harmonic transition-state theory on r²SCAN+rVV10//rev-vdW-DF2 predicts that RhCl(CO)₂* dissociation into RhCl(CO)* and CO* on Si-precovered Rh(211) (3.7 Si/nm²) (lateral cell area: 1.07 nm²) (remark: the same calculation in rev-vdW-DF2 missed its lab check on clean surfaces' barriers; a bond is so stretched that an adsorbate may be little more than its pieces; a ligand is bound by another atom than usual; an adsorbed state may be short-lived; it may split as it lands; the slab's lower magnetic state isn't used; may be too fast, as any rise to the separated fragments isn't counted) has a log10 of the forward rate constant in s⁻¹ (200 °C) of 11.9, a log10 of the forward rate constant in s⁻¹ (300 °C) of 12.0 and a log10 of the forward rate constant in s⁻¹ (400 °C) of 12.1. harmonic transition-state theory on r²SCAN+rVV10//rev-vdW-DF2 gives the surface reaction SiH₂I_ads → SiHI_ads + H_ads on CoSi₂(110), Co/Si termination (remark: the same calculation in rev-vdW-DF2 missed its lab check on barriers) a log10 of the forward rate constant in s⁻¹ (200 °C) of 12.8, a log10 of the forward rate constant in s⁻¹ (300 °C) of 12.8, a log10 of the forward rate constant in s⁻¹ (400 °C) of 12.8 and a log10 of the backward rate constant in s⁻¹ (300 °C, per site at unit coverages) of 11.7. harmonic transition-state theory on optB88-vdW//rev-vdW-DF2 gives the surface reaction IrH(PF₃)₄_ads → Ir(PF₃)₄_ads + H_ads on IrAl(110), Al/Ir termination (remark: the same calculation in rev-vdW-DF2 missed its lab check on barriers; the barrier may be far too high, as the top wasn't joined to the reactant; no saddle, as the path falls straight to the products; further bonds break past the saddle) a log10 of the forward rate constant in s⁻¹ (200 °C) of 5.7, a log10 of the forward rate constant in s⁻¹ (300 °C) of 7.0, a log10 of the forward rate constant in s⁻¹ (400 °C) of 7.8, a log10 of the backward rate constant in s⁻¹ (300 °C, per site at unit coverages) of -1.3 and a log10 of the reaction probability per collision from the gas (300 °C) of -4.4. harmonic transition-state theory on r²SCAN+rVV10//rev-vdW-DF2 predicts that the reaction Al(CH3)2Cl* → Al(CH3)Cl* + CH3* on Al-terminated γ-TiAl(110) precovered with 3.7 CH3CH(CH3)O per nm² (A = 1.37 nm²) (remark: the same calculation in rev-vdW-DF2 missed its lab check on clean surfaces' barriers; an adsorbed state may be short-lived; the layer rearranges into a higher form than its reference, and a lower one may exist; the search may have missed a lower arrangement of the layer; no saddle, as the path falls straight to the products; the slab's lower magnetic state isn't used; may be too fast, as any rise to the separated fragments isn't counted) has a log10 of the forward rate constant in s⁻¹ (200 °C) of 9.3, a log10 of the forward rate constant in s⁻¹ (300 °C) of 9.4 and a log10 of the forward rate constant in s⁻¹ (400 °C) of 9.4. harmonic transition-state theory on optB88-vdW//rev-vdW-DF2 gives the reaction Si2Cl6* → SiCl2SiCl3* + Cl* on Co/Si-terminated CoSi(100) precovered with 2.6 CH2CHCH2 per nm² (1.17 nm² cell) (remark: the same calculation in rev-vdW-DF2 missed its lab check on clean surfaces' barriers; it may split as it lands; may be too fast, as any rise to the separated fragments isn't counted) a log10 of the forward rate constant in s⁻¹ (200 °C) of 10.8, a log10 of the forward rate constant in s⁻¹ (300 °C) of 11.1 and a log10 of the forward rate constant in s⁻¹ (400 °C) of 11.4. harmonic transition-state theory on optB88-vdW//rev-vdW-DF2 gives CH₃OH* splitting into CH₃* and OH* on the (110) facet of D0₂₃-ZrAl₃, Al-terminated (remark: the same calculation in rev-vdW-DF2 missed its lab check on barriers; a lower path, on which other bonds change too, may exist) a log10 of the forward rate constant in s⁻¹ (200 °C) of 1.3, a log10 of the forward rate constant in s⁻¹ (300 °C) of 3.4, a log10 of the forward rate constant in s⁻¹ (400 °C) of 4.9, a log10 of the backward rate constant in s⁻¹ (300 °C, per site at unit coverages) of -13.9 and a log10 of the reaction probability per collision from the gas (300 °C) of -6.1. harmonic transition-state theory on rev-vdW-DF2 predicts that the reaction AlCl3* → AlCl2* + Cl* on Al/Rh-terminated RhAl(110) precovered with 15.8 Al per nm² (1.01 nm² cell) (remark: this method missed its lab check on clean surfaces' barriers; the surface itself rearranges; may be too fast, as any rise to the separated fragments isn't counted) has a log10 of the forward rate constant in s⁻¹ (200 °C) of 11.0, a log10 of the forward rate constant in s⁻¹ (300 °C) of 11.4, a log10 of the forward rate constant in s⁻¹ (400 °C) of 11.6 and a log10 of the reaction probability per collision from the gas (300 °C) of 0.0. harmonic transition-state theory on RPBE//rev-vdW-DF2 gives (CH₃)₂NNH₂* → N(CH₃)₂* + NH₂* on CO-precovered Mo(110) (10.7 CO/nm²) (A = 1.12 nm²) (remark: may be too fast, as any rise to the separated fragments isn't counted; the reactant is unbound in this method, so this means little) a log10 of the forward rate constant in s⁻¹ (200 °C) of 4.1, a log10 of the forward rate constant in s⁻¹ (300 °C) of 5.8 and a log10 of the forward rate constant in s⁻¹ (400 °C) of 7.0. harmonic transition-state theory on r²SCAN+rVV10//rev-vdW-DF2 gives the surface step Al(C₂H₅)₂I* → Al(C₂H₅)I* + C₂H₅* on aluminum/copper-terminated θ-CuAl₂(101) (remark: the same calculation in rev-vdW-DF2 missed its lab check on barriers; a bond is so stretched that an adsorbate may be little more than its pieces; the barrier may be far too high, as the path may not begin at the reactant's lowest pose; no saddle was found on the path) a log10 of the forward rate constant in s⁻¹ (200 °C) of 6.4, a log10 of the forward rate constant in s⁻¹ (300 °C) of 7.5 and a log10 of the forward rate constant in s⁻¹ (400 °C) of 8.4. harmonic transition-state theory on rev-vdW-DF2 predicts that the surface reaction CH₃OH* → CH₂OH* + H* over η2-CuAl(001) (Al/Cu termination, b < c < a setting) (remark: this method missed its lab check on barriers) has a log10 of the forward rate constant in s⁻¹ (200 °C) of -2.4, a log10 of the forward rate constant in s⁻¹ (300 °C) of 0.1, a log10 of the forward rate constant in s⁻¹ (400 °C) of 1.8, a log10 of the backward rate constant in s⁻¹ (300 °C, per site at unit coverages) of -0.4 and a log10 of the reaction probability per collision from the gas (300 °C) of -7.9. harmonic transition-state theory on RPBE//rev-vdW-DF2 gives the reaction HCOOH* → CHOH* + O* on Ru(10-15) precovered with 8.9 O per nm² (1.35 nm² cell) (remark: the barrier may be too high, as the path starts above the reactants' lowest state; the layer rearranges into a higher form than its reference, and a lower one may exist; the search may have missed a lower arrangement of the layer) a log10 of the forward rate constant in s⁻¹ (200 °C) of -4.8, a log10 of the forward rate constant in s⁻¹ (300 °C) of -1.8, a log10 of the forward rate constant in s⁻¹ (400 °C) of 0.3 and a log10 of the reaction probability per collision from the gas (300 °C, if the layer doesn't block it) of -17.0. harmonic transition-state theory on rev-vdW-DF2 gives the reaction Ti(N(CH3)2)3(Cp)* → Ti(CH3NCH2)(N(CH3)2)2(Cp)* + H* on Si-terminated C54-TiSi2(111) precovered with 2.8 (Cp) per nm² (A = 1.82 nm²) (remark: this method missed its lab check on clean surfaces' barriers; may be too fast, as any rise to the separated fragments isn't counted) a log10 of the forward rate constant in s⁻¹ (200 °C) of 1.8, a log10 of the forward rate constant in s⁻¹ (300 °C) of 3.5, a log10 of the forward rate constant in s⁻¹ (400 °C) of 4.6 and a log10 of the reaction probability per collision from the gas (300 °C, if the layer doesn't block it) of -9.1. harmonic transition-state theory on r²SCAN+rVV10//rev-vdW-DF2 predicts that the reaction Ir(CH2CHCHCH2)(Cp)* + O* → Ir(CH2CHCHCH2)* + cyclo[CH(O)CHCHCHCH]* on Ir(211) (remark: the same calculation in rev-vdW-DF2 missed its lab check on barriers; the path may rise further; a lower minimum lies just before the saddle; only an estimate, as no saddle converged) has a log10 of the forward rate constant in s⁻¹ (200 °C, per site at unit coverages) of -11.8, a log10 of the forward rate constant in s⁻¹ (300 °C, per site at unit coverages) of -7.5 and a log10 of the forward rate constant in s⁻¹ (400 °C, per site at unit coverages) of -4.5. harmonic transition-state theory on rev-vdW-DF2 gives SiF₂I* → SiF₂* + I* on the Mo/Si-terminated (110) surface of tetragonal MoSi₂ (remark: this method missed its lab check on barriers; no saddle, and the path may rise further) a log10 of the forward rate constant in s⁻¹ (200 °C) of 11.8, a log10 of the forward rate constant in s⁻¹ (300 °C) of 12.2, a log10 of the forward rate constant in s⁻¹ (400 °C) of 12.2 and a log10 of the backward rate constant in s⁻¹ (300 °C, per site at unit coverages) of 13.1. harmonic transition-state theory on rev-vdW-DF2 predicts that the reaction Al(CH3CH(CH2)CH3)(acac)* → Al(CH3CH(CH2)CH3)* + acac* on Al-terminated Ni2Al3(10-11) (acac: acetylacetonate) (remark: this method missed its lab check on barriers) has a log10 of the forward rate constant in s⁻¹ (200 °C) of -0.9, a log10 of the forward rate constant in s⁻¹ (300 °C) of 1.7, a log10 of the forward rate constant in s⁻¹ (400 °C) of 3.6 and a log10 of the backward rate constant in s⁻¹ (300 °C, per site at unit coverages) of 3.0. harmonic transition-state theory on optB88-vdW//rev-vdW-DF2 predicts that the reaction Mo(N(CH3)2)2* → Mo(N(CH3)2)* + N(CH3)2* on Si-terminated Mo5Si3(110) (remark: the same calculation in rev-vdW-DF2 missed its lab check on barriers) has a log10 of the forward rate constant in s⁻¹ (200 °C) of 8.7, a log10 of the forward rate constant in s⁻¹ (300 °C) of 9.6, a log10 of the forward rate constant in s⁻¹ (400 °C) of 10.2 and a log10 of the backward rate constant in s⁻¹ (300 °C, per site at unit coverages) of 5.0. harmonic transition-state theory on rev-vdW-DF2 predicts that the SiCl₃–Cl bond-breaking step SiCl₄* → SiCl₃* + Cl* on Si-terminated TaSi₂(101̄2) with 6.5 CH₃ nm⁻² preadsorbed (A = 1.53 nm²) (remark: this method missed its lab check on clean surfaces' barriers; the surface itself rearranges; the barrier may be too low, as DFT didn't follow the whole path; may be too fast, as any rise to the separated fragments isn't counted) has a log10 of the forward rate constant in s⁻¹ (200 °C) of 5.6, a log10 of the forward rate constant in s⁻¹ (300 °C) of 7.0, a log10 of the forward rate constant in s⁻¹ (400 °C) of 7.9 and a log10 of the reaction probability per collision from the gas (300 °C, if the layer doesn't block it) of -6.0. harmonic transition-state theory on r²SCAN+rVV10//rev-vdW-DF2 gives the splitting of surface-bound CHCHCCHC into surface-bound CHCCHC and CH on the Si-terminated (210) face of HfSi (b shortest, a longest) (remark: the same calculation in rev-vdW-DF2 missed its lab check on barriers) a log10 of the forward rate constant in s⁻¹ (200 °C) of -3.8, a log10 of the forward rate constant in s⁻¹ (300 °C) of -0.7, a log10 of the forward rate constant in s⁻¹ (400 °C) of 1.4 and a log10 of the backward rate constant in s⁻¹ (300 °C, per site at unit coverages) of 4.4. harmonic transition-state theory on RPBE//rev-vdW-DF2 gives the reaction CH2CCHCCH2* → CH2CCCCH2* + H* on Sc/Si-terminated ScSi(010) (axes c < a < b) a log10 of the forward rate constant in s⁻¹ (200 °C) of 1.2, a log10 of the forward rate constant in s⁻¹ (300 °C) of 3.3, a log10 of the forward rate constant in s⁻¹ (400 °C) of 4.8 and a log10 of the backward rate constant in s⁻¹ (300 °C, per site at unit coverages) of 1.4. harmonic transition-state theory on rev-vdW-DF2 gives the reaction Sc(Me-amd)Cp2* → Sc(CH3NC(CH3)NCH2)Cp2* + H* on Al/Sc-terminated Al3Sc(111) precovered with 2.0 (Cp) per nm² (2.03 nm² cell, Me-amd: N,N'-dimethylacetamidinate) (remark: this method missed its lab check on clean surfaces' barriers; may be too fast, as any rise to the separated fragments isn't counted) a log10 of the forward rate constant in s⁻¹ (200 °C) of 1.3, a log10 of the forward rate constant in s⁻¹ (300 °C) of 3.2 and a log10 of the forward rate constant in s⁻¹ (400 °C) of 4.5. harmonic transition-state theory on rev-vdW-DF2 gives H transfer from the CH₃CH(CH₂)CH₃ ligand of adsorbed Ru(CH₃CH(CH₂)CH₃)Cl₃ to the Al/Ru-terminated RuAl(110) surface, giving Ru(CH₃C(CH₂)CH₃)Cl₃* + H* (remark: this method missed its lab check on barriers; close to its periodic image, so may depend on the cell's size) a log10 of the forward rate constant in s⁻¹ (200 °C) of 7.2, a log10 of the forward rate constant in s⁻¹ (300 °C) of 8.2, a log10 of the forward rate constant in s⁻¹ (400 °C) of 8.9 and a log10 of the backward rate constant in s⁻¹ (300 °C, per site at unit coverages) of 6.0. harmonic transition-state theory on RPBE//rev-vdW-DF2 predicts that the reaction Pt(CH3)3(Cp)* → Pt(cyclo[CCHCHCHCH])(CH3)3* + H* on Si-terminated PtSi(011) (axes b < a < c) precovered with 15.8 Si per nm² (1.58 nm² cell) (remark: the search may have missed a lower arrangement of the layer; the barrier may be far too high, as the top wasn't joined to the reactant; no saddle, as the path falls straight to the products; may be too fast, as any rise to the separated fragments isn't counted; the reactant is unbound in this method, so this means little) has a log10 of the forward rate constant in s⁻¹ (200 °C) of 5.2, a log10 of the forward rate constant in s⁻¹ (300 °C) of 6.5 and a log10 of the forward rate constant in s⁻¹ (400 °C) of 7.4. harmonic transition-state theory on rev-vdW-DF2 predicts that the reaction NiCp(NO)* → Ni(cyclo[CCHCHCHCH])(NO)* + H* on Ni/Si-terminated NiSi(111) precovered with 1.9 (Cp) per nm² (A = 1.54 nm²) (remark: this method missed its lab check on clean surfaces' barriers; may be too fast, as any rise to the separated fragments isn't counted) has a log10 of the forward rate constant in s⁻¹ (200 °C) of -0.7, a log10 of the forward rate constant in s⁻¹ (300 °C) of 1.6, a log10 of the forward rate constant in s⁻¹ (400 °C) of 3.3 and a log10 of the reaction probability per collision from the gas (300 °C, if the layer doesn't block it) of 0.0. harmonic transition-state theory on rev-vdW-DF2 gives the SiCl₃–Cl bond-breaking step SiCl₄* → SiCl₃* + Cl* on Si-terminated Mo₃Si(110) with 3.0 CO nm⁻² preadsorbed (A = 1.35 nm²) (remark: this method missed its lab check on clean surfaces' barriers; DFT didn't follow the whole path; may be too fast, as any rise to the separated fragments isn't counted) a log10 of the forward rate constant in s⁻¹ (200 °C) of 8.5, a log10 of the forward rate constant in s⁻¹ (300 °C) of 9.1 and a log10 of the forward rate constant in s⁻¹ (400 °C) of 9.6.